O_i in a-Ga-Zn-O (Ga:Zn = 1:2), at a site where it rests at charge 0 as a peroxide ion, with O bonded to Zn at 1.97 Å, Zn at 2.04 Å, Zn at 2.20 Å, and O bonded to Zn at 2.01 Å, Ga at 2.20 Å, Zn at 2.50 Å; HISS (remark: a learned potential made the glass; not checked against measurements, and a related check on crystals missed; a single hole may be bound too weakly; one site in one model); (0/-) thermodynamic transition level below the conduction band edge: 1.04 eV; (0/-) thermodynamic transition level above the valence band edge: 2.67 eV
a-InGaZnO4:O_i, peroxide-type site, coordination in charge state 0: O_a (Ga 1.94 Å, In 2.21 Å), O_b (In 2.10 Å, Zn 2.17 Å); HSE06 hybrid DFT (remark: a learned potential made the glass; not checked against measurements, and a related check on crystals missed; the RPA puts such levels lower in energy; one site in one model); (0/2-) thermodynamic transition level below the conduction band edge: 1.25 eV
interstitial O2 in a-Ga2O3, averaged over sites neighbouring voids; HSE06 (relaxed in HSE06) (remark: a learned potential made the glass; not checked against measurements, and a related check on crystals missed); (0/2-) thermodynamic transition level below the conduction band edge: 1.05 eV; (0/-) thermodynamic transition level below the conduction band edge: 0.92 eV; (-/2-) thermodynamic transition level below the conduction band edge: 1.17 eV
N on O's site in amorphous Ga-Zn oxide (Ga:Zn = 1:5), at an O site originally bonded to Ga at 1.80 Å, Zn at 1.89 Å, Zn at 1.98 Å; HSE06 hybrid DFT (remark: a learned potential made the glass; not checked against measurements, and a related check on crystals missed; a single hole may be bound too weakly; one site in one model); (+/0) thermodynamic transition level below the conduction band edge: 1.47 eV; (0/-) thermodynamic transition level below the conduction band edge: 0.23 eV; (+/0) thermodynamic transition level above the valence band edge: 1.05 eV; (0/-) thermodynamic transition level above the valence band edge: 2.28 eV